At the rev-vdW-DF2 level, the reaction Ru(cod)* + O* → Ru(cyclo[CCH2CH2CHCHCH2CH2CH])* + OH* on Ru(0001) (cod: 1,5-cyclooctadiene) (remark: this method missed its lab check) shows a transition-state energy relative to the separately adsorbed reactants of 1.17 eV.
At the harmonic transition-state theory on r2SCAN+rVV10//rev-vdW-DF2 level, the reaction AlH(CH3)2* → AlH(CH3)* + CH3* on Al-terminated θ-CuAl2(001) precovered with 2.2 acac per nm² (1.83 nm² cell, acac: acetylacetonate) (remark: the same calculation in rev-vdW-DF2 missed its lab check on clean surfaces' barriers; the surface itself rearranges; the layer rearranges into a higher form than its reference, and a lower one may exist; the layer has a lower arrangement that the search missed; counts from the reactant's rearranged layer) shows a log10 kb (s⁻¹ per site, unit coverages) at 300 °C of 7.8.
According to rev-vdW-DF2, Ta(NH2)(HI) adsorbed on the nitrogen-terminated (10-11) face of epsilon-phase TaN has a shortest Ta-N distance (adsorbate Ta, surface N) of 1.98 Å, a shortest Ta_ads–Ta_surf distance of 2.81 Å, a shortest I-Ta distance (adsorbate I, surface Ta) of 2.99 Å, a shortest N-Ta distance (adsorbate N, surface Ta) of 2.44 Å, a Ta-I bond length of the adsorbed species of 2.83 Å and an I-H bond length of the adsorbed species of 1.80 Å.
At the HSE06 level, a Cd_Si center in quartz (SiO2) [P3_221, No. 154] (spin magnetic moments of 0 and 1 μB in charge states 0 and -1, respectively) (remark: it has rearranged away from the named sites; a lower electronic state was found; the carrier changes its orbital on the way; one vibration describes it poorly; such barriers missed their lab check, and real ones can be far lower) shows a Marcus electron-capture barrier, q = 0 of 0.10 eV, a classical activation energy for hole capture at charge -1, from the CC diagram of 0.02 eV and a hole capture barrier from Marcus theory (initial charge state -1) of 0.05 eV.
According to ωB97M-V//ωB97X-D3(BJ), dissociative electron capture by CH3CCl3 in the gas phase giving CCl3 + CH3⁻ (parent molecule: 1,1,1-trichloroethane) (remark: not checked against measurements) has a thermochemical threshold at 0 K of 3.62 eV.
According to ωB97X-D3(BJ), gaseous WO2(OMe)⁺ (singlet, cation of: methoxodioxotungsten) has an E_ZPE of 1.332 eV, a harmonic wavenumber of the lowest-frequency vibration of 52 cm^-1 and a harmonic wavenumber of the highest-frequency mode of 3206 cm^-1.
At the ωB97M-V/C-PCM//B3LYP-D4 level, the aqueous cleavage of the Si-O bond of SiH2(OH)-OSiH3 (a cluster model of hydrogen silsesquioxane) by water (helped by H3PO4) (3 further explicit waters, etchant at 1 mol/L, an alternative to the lowest path found, direct path with no adduct) (remark: this method missed its lab check) shows a ΔG‡ at 25 °C (maximum rise in G from the reactants or any prior minimum) of 88.1 kJ/mol.
According to r2SCAN+rVV10//rev-vdW-DF2, the surface reaction CH2NH2_ads → CH2_ads + NH2_ads over Mo(321) (remark: the same calculation in rev-vdW-DF2 missed its lab check) has an activation energy from the adsorbed reactant of 0.76 eV.
At the PBE0-D3(BJ) level, the gas-phase reaction Rh(C5Me5)(cod) → Rh(C5Me5) + cod (cod: 1,5-cyclooctadiene) (remark: not checked against measurements) shows a BDE_298 of 373.3 kJ/mol and a ΔS of reaction at T = 298 K and p = 1 bar of 218 J/(mol K).
According to r2SCAN, polar orthorhombic (Pca21) ZrO2 with Y on 6.25% of the cation sites and Nb on 6.25% of the cation sites (stress-free, one quasi-random Zr28Y2Nb2O64 cell, single domain, axis 1 the long one and 3 along the polarization as counted from fluorite) (remark: not checked against measurements) has a piezoelectric modulus d33 of -2.0 pm/V, a piezoelectric modulus d31 of -4.9 pm/V, a piezoelectric modulus d32 of -3.0 pm/V, a piezoelectric modulus d15 of -4.1 pm/V, a piezoelectric modulus d24 of 9.6 pm/V and a d33,f (clamped film, along c) of -4.32 pm/V.
At the r2SCAN-D4//PBE0-D3(BJ) level, the gas-phase reaction Al(C2H5)3 → Al(C2H5)2 + C2H5 (remark: not checked against measurements) shows a reaction enthalpy at 298 K of 290.0 kJ/mol.
At the PBE0-D3(BJ) level, gaseous RuI3 shows an energy of the sextet relative to the quartet of 16.5 kJ/mol and an energy of the doublet relative to the quartet of 40.6 kJ/mol.
According to transition-state theory on RPBE//r2SCAN+rVV10, the reaction N-H* + Si2H6 → N-SiH3* + SiH4 (first ligand exchange) on NH2/NH-terminated β-Si3N4(0001) (6.0 NH2 nm⁻², 6.0 NH nm⁻²) (surface cell area 1.50 nm²) (remark: r2SCAN+rVV10 missed its lab check on barriers) has a log10 r (r in s⁻¹ per free site), from the gas phase at 1 Torr and 100 °C of -21.8, a log10 r (r in s⁻¹ per free site), from the gas phase at 1 Torr and 200 °C of -16.9, a log10 r (r in s⁻¹ per free site), from the gas phase at 1 Torr and 300 °C of -13.6 and a log10 r (r in s⁻¹ per free site), from the gas phase at 1 Torr and 400 °C of -11.3.
At the rev-vdW-DF2//r2SCAN+rVV10 level, EtNH2 adsorbed on fluorinated α-Al2O3(0001), with 15.3 bridging F per nm² (adsorbed as the whole molecule, 0.73 per square nanometre) (remark: not checked against measurements) shows an adsorption energy, negative when adsorption is favourable of -0.26 eV.
At the B2GP-PLYP-D3(BJ)//ωB97X-D3(BJ) level, gaseous CoCp(C2H4)2 (name: (cyclopentadienyl)bis(ethylene)cobalt) (remark: not checked against measurements; spin-contaminated) shows an ionization energy without geometry relaxation of 7.53 eV.
According to r2SCAN+rVV10, fluorinated rutile SnO2(110) (4.7 terminal F/nm², 4.7 bridging F/nm²) after replacement of 4.7 O/nm² with 2 F each (surface unit cell of 1.29 nm²) (remark: a rebuilt layer, which a real surface needn't reach; from a provisional projection; sensitive to the slab's thickness) has a mean F-Sn ICOHP for added F bonded to 1 Sn of -6.23 eV and an ICOBI bond index of the F–Sn bonds, averaged over added F with Sn coordination number 1 of 0.63.